Calculated properties

Compound	Symmetry	System	Theory	Remark	Result
amorphous oxide of In and Zn in the atomic ratio 5:1	-	O atom (bonded to 3 In and 1 Zn; 3.21 Å from the defect) at an O vacancy with one H 2.1 Å away (charge -1; as H on metal; the missing O was bonded to 3 In; the metals nearest to the vacant site are In at 1.7 Å, In at 1.8 Å, In at 2.2 Å, In at 3.6 Å and In at 3.9 Å)	r²SCAN	not checked against measurements; a learned potential made the glass; the structure isn't a minimum in HSE06; metals trap two of the electrons, and in HSE06 such forms are almost never as stable as charge +1; without the cell's charged background, about 0.2 eV higher per unit of positive charge; with the core hole its sign may differ	initial-state O 1s binding-energy shift (relative to its element's mean in the defect-free film) -0.05 eV; initial-state O 1s binding-energy shift (relative to the same atom without the defect) -0.31 eV
amorphous oxide of In and Zn in the atomic ratio 1:1	-	Zn atom (bonded to 4 O; 3.94 Å from the defect) at interstitial H (charge +1; as a hydroxyl; nearest metals In at 2.6 Å, In at 2.6 Å, In at 2.8 Å, Zn at 2.9 Å and Zn at 3.1 Å)	LAK on r2SCAN geometries	such values missed their lab check; a learned potential made the glass	quadrupole coupling C_Q of ⁶⁷Zn 32.1 MHz
low-density amorphous structure of InGaZnO4 at 5.53 grams per cubic centimetre	-	O atom (of a hydroxyl; neighbours In at 2.19 Å (which has 6 O), In at 2.20 Å (6 O), Zn at 2.27 Å (4 O); H at 0.981 Å; 0.98 Å from the defect) at interstitial H (charge +1; as a hydroxyl; nearest metals In at 2.6 Å, In at 2.6 Å, Zn at 2.8 Å, Ga at 3.0 Å and Ga at 3.0 Å), spectral broadening 1 eV, measured ZnO peak used as the energy calibration standard	r2SCAN with half a core hole	such values missed their lab check; a learned potential made the glass	onset of the O K-edge absorption (where the cross-section reaches 0.25 Mb) 533.54 eV; centroid of the O K-edge absorption (over 528 to 548 eV) 539.67 eV; peak energy of the O K-edge absorption (1st of 2 peaks) 536.0 eV; peak energy of the O K-edge absorption (2nd of 2 peaks) 539.7 eV
zinc blende SiGe	-	(Sn_Ge–H_i) defect complex, an ordered alloy, charge 0, spin 1/2, about C3v symmetry, nucleus: Ge with 4 Si at 2.39 to 2.41 Å and 1 H at 2.74 Å, 3.88 Å from the atom with the most spin, mean of 3 alike	r2SCAN on HSE06 geometries	this charge is never the stable one; sensitive to the k-mesh	net spin on the atom (in its Voronoi cell) 0.029 electrons
w-AlN	-	(Mg_Al–V_N) defect complex, charge +1, spin 1/2, about Cs symmetry, nucleus: Mg with 3 N at 1.99 to 2.01 Å, part of the defect, 3.33 Å from the atom with the most spin	HSE	-	quadrupole coupling eQVzz/h of ²⁵Mg 24.0 MHz; field-gradient asymmetry η 0.19; net spin on the atom (in its Voronoi cell) 0.153 electrons; net s spin on the atom (in its PAW sphere) 0.003 electrons; net p spin on the atom (in its PAW sphere) 0.010 electrons; net d spin on the atom (in its PAW sphere) 0.002 electrons
Mg_Mo in MoSi2(110) (tetragonal, Mo/Si termination, site depth 0.1 Å)	-	-	rev-vdW-DF2	this method missed its lab check on pure metals	substitution energy (Mg taken from solid Mg, Mo returned to solid Mo) 0.52 eV; segregation energy (from the like site 4.6 Å deep, negative if this site is favored) -2.53 eV
amorphous Si3N4 surface terminated with 4.3 NH2 and 4.3 NH per nm²	-	etch step (*N)SiF3 + HF(g) → *NH + SiF4(g) (HF breaking the last Si-N back bond; once the site has reacted with 2 HF), surface Si with pre-reaction bonds to F of 1.58, 1.58 and 1.58 Å and to N of 1.67 Å, of which the 1.67 Å one breaks, lateral cell area 1.16 nm²	RPBE//r2SCAN+rVV10	not checked against measurements; one patch of a glass that a learned potential made; one site of one small amorphous model; the surface is metastable, as it has a lower form	adsorption energy before reaction (negative if bound) -0.48 eV
cubic HfN	Fm-3m	isolated [110] wire in vacuum, 0.43 nm in diameter,, 4-atom Hf2N2 repeat unit	r²SCAN	magnetic here, unlike the bulk, perhaps spuriously	largest atomic magnetic moment 0.34 μB; lowest atomic magnetic moment (negative if opposed to the largest) -0.34 μB; net sum of the atomic magnetic moments (per 4-atom cell) 0.00 μB
fluorinated monoclinic HfO2(-111), with 18.3 F per nm²	-	Si atom (bonded to H and 3 N) of intact adsorbed SiH(NMe2)3, coverage 0.76 per nm²	r2SCAN on r2SCAN+rVV10 geometries	the surface is metastable, as it has a lower form; a bond of the surface opens	Bader charge of Si (ground state) 2.93 e; Bader charge of Si (with the core hole, counting its charge) 2.63 e; adsorbate's gain of Bader electrons with the core hole (which overstates the charge transfer) 0.11
α-cristobalite SiO2(101) with 4.9 single silanols per nm²	-	band of the Si-O stretch of OH bonded to Si (mixed with the motion of the slab's own bonds; the lower in wavenumber of 2 such; 2 modes per cell) at the reacting site after the step O-H* + SiMe3(NC4H8) → O-SiMe2(NC4H8)* + CH4, 1.6 nm² cell	r2SCAN+rVV10	not checked against measurements; the product may have lower forms	infrared intensity (per cell, field normal to the surface) 140 km/mol
LaCl3(10-10) slab	-	reaction La* + 3 Cl* + 3 NH3(g) → La vacancy + La(NH2)3(g) + 3 HCl(g) at a top La atom (originally bonded to 8 Cl), periodic surface cell, 1.96 nm² in area	HSE06-D3(BJ)//r2SCAN+rVV10	r2SCAN+rVV10 missed its lab check on which materials etch	overall reaction energy per atom removed 9.67 eV
single interstitial Ir atom in a-GeSe2	-	charge +1 e, most stable site in each amorphous cell, cell-averaged	r²SCAN	this method missed its lab check; a learned potential made the glass; the guest binds to a flaw of the glass in some cells	distance from Ir to its nearest atom 2.38 Å
missing O atom near the interface of amorphous La2O3 with amorphous HfO2	-	4.5 Å deep in the a-La2O3 layer measured from interface 2, bonded to 4 La	HSE	one site in one model	net spin moment (charge state +1) 1 μB; shortest distance across the vacancy, La-La (charge state +1) 3.88 Å; largest Hirshfeld spin of one atom, on La (charge state +1) 0.23 μB
Al-site P at the commensurate Al3Sc(111)/TaN(0001) heterointerface, with TaN in the WC structure type and N-terminated	-	substituting on the most open Al site, one solute atom per 0.87 nm², matched at 1:4 surface cells, rotated by 0°, TaN strained by -1.6% and -1.6%	r²SCAN	not checked against measurements; an idealized interface, with no sites tried inside the TaN	segregation energy from a substitutional site in bulk Al3Sc (negative if bound) -0.25 eV
amorphous 3:2:1 indium-gallium-zinc oxide	-	Ga atom (bonded to 4 O at 1.81 to 1.88 Å) (the lower in coupling of 2 such), undefected host, quenched structure no. 4	r²SCAN	such values missed their lab check; a learned potential made the glass	quadrupole coupling C_Q of ⁷¹Ga -11.3 MHz; field-gradient asymmetry η 0.88
hydroxyl-covered wurtzite-type ZnO(0001) bearing 5.6 bridge-bonded OH groups per square nanometer	-	surface Zn atom (bonded to 3 O, and to Cl of the adsorbate; 1.3 Å below the adsorbate-free surface's top heavy atom; one of 2 alike) beside reacted AlCl3 (split into AlCl2 (on O and Zn) and Cl (on Zn)), coverage 0.92 × 10¹⁴ cm⁻²	HSE06 ΔSCF on r2SCAN+rVV10 geometries	its lab check passed, but had no case like this; the slab has an unscreened polarization field; the slab's own field lowers the top's lines by roughly 0.2 eV against the substrate's; its calibration, in a metal, may not carry over; other products may be lower	core-level Zn 2p3/2 binding energy (from the vacuum level of the adsorbate-free surface, calibrated to one measured line) 1024.51 eV